Simulation summary

crystal, space group, case, functional, result
Na2FeF5, C2/c, "gap: HSE06, wavelength: 203, period: 105, width: 32, height: 158", "Meep, on r2SCAN+U with the gap of HSE06", wire-grid extinction ratio at 203 nm 3.8 dB; wire-grid transmittance at 203 nm 73 %
ScMg2O3, #71, -, DFT (r2SCAN), "spread of the superconducting gap over the Fermi surface in r2SCAN, with any correction for spin-orbit coupling 186 %; London penetration depth without defects in r2SCAN, with any correction for spin-orbit coupling 65 nm; coherence length without defects in r2SCAN, with any correction for spin-orbit coupling 1162 nm; product of λ and the phonons' mean square energy in r2SCAN, with any correction for spin-orbit coupling 422 meV²; logarithmic mean energy of the phonons that couple in r2SCAN, with any correction for spin-orbit coupling 25.0 meV; depairing current density without defects 2.06 MA/cm²"